First-principles data

ωB97M-V//ωB97X-D3(BJ) predicts that gaseous YH2(NH2) (name: amidodihydridoyttrium) has a H 1s contribution to the orbital from which the electron is removed in vertical ionisation of 79 %, an Y 4d contribution to the orbital from which the electron is removed in vertical ionisation of 14 %, a residual weight of the vertically ionized orbital after projecting out the occupied free-atom shells of 6 % and a root-mean-square orbital radius r_rms of the electron removed by vertical ionization of 2.0 angstrom. HSE predicts that V_O in amorphous In-Ga-Zn-O (In:Ga:Zn = 1:1:2 at. ratio) (O environment 1Ga + 2Zn, 3-site mean) (remark: a learned potential made the glass; not checked against measurements; the RPA puts such levels lower in energy; some of its traps are shallow in r2SCAN, and may ionise in a larger cell) has a transition level (2+/0) below Ec of 0.02 eV and an Ec − Et(+2/0), both charges kept at one site of 0.02 eV. ωB97M-V//ωB97X-D3(BJ) gives gaseous BMe(OiPr) (name: isopropoxo(methyl)boron) a B 2p contribution to the orbital from which the electron is removed in vertical ionisation of 46 %, a B 2s contribution to the orbital from which the electron is removed in vertical ionisation of 23 %, an O 2p contribution to the orbital from which the electron is removed in vertical ionisation of 9 %, a H 1s contribution to the orbital from which the electron is removed in vertical ionisation of 6 %, a C 2p contribution to the orbital from which the electron is removed in vertical ionisation of 5 % and a residual weight of the vertically ionized orbital after projecting out the occupied free-atom shells of 9 %. LAK on r2SCAN geometries predicts that a Zn atom (bonded to 3 O; to 4 O without the defect; 1.70 Å from the defect) at an O vacancy (charge 0; the missing O was bonded to 2 In and 2 Zn; nearest metals Zn at 1.7 Å, In at 2.0 Å, Zn at 2.3 Å, In at 2.5 Å and In at 3.2 Å) in amorphous multicomponent oxide with In, Ga and Zn cations in a mole ratio of 3:1:2 (remark: such values missed their lab check; a learned potential made the glass; it may ionize in a larger cell) has a ⁶⁷Zn quadrupole coupling constant (C_Q) of 20.6 MHz. r²SCAN predicts that an O atom (bonded to 2 In and 1 Ga; 3.82 Å from the defect) at interstitial H (charge -1; as a hydroxyl; nearest metals In at 2.6 Å, Ga at 2.6 Å, In at 2.6 Å, Ga at 2.9 Å and Ga at 3.3 Å) in amorphous multicomponent oxide with In, Ga and Zn cations in a mole ratio of 1:2:1 (remark: not checked against measurements; a learned potential made the glass; metals trap two of the electrons, and in HSE06 such forms are almost never as stable as charge +1; includes a lasting rearrangement of the glass; without the cell's charged background, about 0.2 eV higher per unit of positive charge; with the core hole its sign may differ) has an O 1s BE shift (initial state only) vs. mean O BE of the defect-free film of 0.25 eV and an initial-state ΔBE(O 1s) vs. the same atom without the defect of -0.15 eV. harmonic transition-state theory on r2SCAN+rVV10//rev-vdW-DF2 gives the reaction Al(CH3CH(CH2)CH3)(N(CH3)2)* → Al(CH3CH(CH2)CH3)* + N(CH3)2* on Al-terminated Al3Ti(110) (remark: the same calculation in rev-vdW-DF2 missed its lab check on barriers) a log10 of the forward rate constant in s⁻¹ at 200 °C of 3.8, a log10 of the forward rate constant in s⁻¹ at 300 °C of 5.5, a log10 of the forward rate constant in s⁻¹ at 400 °C of 6.6 and a log10(k_rev/s⁻¹) at 300 °C, per site at unit coverages of 7.5. ωB97M(2)//PBE0-D3(BJ) gives the gas-phase reaction Ti(NMe2)4(NH2Me) → Ti(NMe2)4 + MeNH2 (remark: not checked against measurements) a bond dissociation enthalpy (BDE) at 298 K of 25.5 kJ mol⁻¹. HSE06 on r2SCAN geometries predicts that GaAs (F-43m) with Cd on 6.25% of the Ga sites (1.4×10²¹ cm⁻³) (periodic array of neutral dopants, at the undoped r2SCAN lattice, no spin-orbit coupling) (remark: this method missed its lab check) has a calculated hole-induced band gap change in the pristine host (jellium model, equal carrier density) of -0.024 eV, an optical gap widening in a charged cell of the undoped host with as many holes and a uniform negative background of 0.633 eV, a hole effective mass from the plasma frequency (undoped host in jellium, same p) of 0.429 m₀ and an unscreened intraband plasma energy ħω_p of the undoped host cell charged with an equal number of holes in jellium of 2.10 eV. GGA-PBEsol gives Ruddlesden-Popper Ba2TiO4 ((001) film at +2% biaxial strain, space group Cmcm) (remark: not checked against measurements) a lowest zone-center optical phonon frequency of the 28-atom cell without LO-TO splitting of 51 cm^-1 and a highest Γ-point optical phonon frequency (28-atom cell, without LO-TO splitting) of 720 cm^-1. harmonic transition-state theory on RPBE//rev-vdW-DF2 gives SiBr₃I* decomposition to SiBr₂I* + Br* on the Si termination of C49-TiSi₂(021) in the a < c < b cell setting a log10 of the reactive sticking coefficient at 300 °C of -10.2. r²SCAN gives Mg on In's site at the inversion domain boundary of the type IDB* on (10-10) in InN in P63mc (charge -1) (remark: not checked against measurements) an E_seg at the site nearest the fault plane, negative for binding of -0.060 eV. rev-vdW-DF2 on r2SCAN+rVV10 geometries predicts that the reaction Si-N + H2O → Si-OH + H-N of one molecule with one Si-N bond in hydrogenated silicon-rich silicon nitride (SRN, a-SiN:H, H atomic fraction 13%) represented by Si₅₂N₅₆H₁₆ (at one 1.73 Å bond picked as typical, with the attacked Si bonded to 1 H, 2 N and 1 Si, and the leaving N to 3 Si at angles of 108° and 127° to the bond) (remark: the same calculation in r2SCAN+rVV10 missed its lab check on reaction energies; the glass is a bond-switching model; the attacked bond doesn't fully break) has a reaction energy relative to the gas-phase molecule and the pristine glass (negative = exothermic) of 0.49 eV. PBEsol + Landauer transport gives P at the Σ3 (112)[1-10] symmetric tilt grain boundary in fcc Cu (substituting for Cu, 6.39 solute atoms per nm²) (remark: the same calculation in r2SCAN missed its lab check on pure metals' clean boundaries; may not be converged) an additional specific resistance due to the solute of 0.471 fΩ m², a specific resistance of 0.575 fΩ m², a mean electron reflection probability of 39.3 % and an area-normalized Landauer conductance of 0.6846 ×10¹⁵ S/m². r2SCAN with HSE06 band edges gives Ge incorporated on the Ga sublattice in zinc-blende GaP (remark: a further charge may be stable; this method missed its lab check) an upper limit of the stable charge-state range of 1 e and a minimum stable charge state of 0.00 e. PBE0-D3(BJ) predicts that the gas-phase reaction MoCpMe(CO)3 + H2 → MoHMe(CO)3 + CpH has an imaginary frequency of the transition state (absolute value) of 783 cm^-1, a H···H separation in the TS geometry for the bond undergoing cleavage of 1.370 angstrom, a d(Mo-C) of the breaking bond in the transition state of 2.727 angstrom, a RTS(C-H) for bond formation of 1.307 angstrom and a RTS(Mo-H) for bond formation of 1.786 angstrom. r2SCAN + Landauer transport gives S substituting for Sc at the Σ5 (310)[001] symmetric tilt grain boundary in L12 Al₃Sc (areal solute density 1.89 atoms/nm²) (remark: this method missed its lab check on pure metals' clean boundaries; may not be converged) an additional specific resistance due to the solute of 0.37 fΩ m², a specific resistance of 2.16 fΩ m², a mean electron reflection probability of 55.5 % and an area-normalized Landauer conductance of 0.2572 ×10¹⁵ S/m².